DFT results

- SrZrO3 in Pnma: optB86b-vdW heat of formation -3.52 eV atom⁻¹; vs experimental value: formation enthalpy = -1767.3 kJ/mol (298 K)
- I3Zr in Pmmn, orthorhombic: r²SCAN+D4 heat of formation -1.13 eV atom⁻¹; vs experimental value: I3Zr (phase not stated): formation enthalpy = -397.48 kJ/mol (298 K)
- O'3-NaNiO2 in C2/m, monoclinic: r²SCAN+rVV10 heat of formation -1.45 eV atom⁻¹
- CePO4 in P21/c: vdW-DF3-opt2 heat of formation -3.09 eV atom⁻¹; vs experimental value: formation enthalpy = -1978 kJ/mol (monazite, 298 K)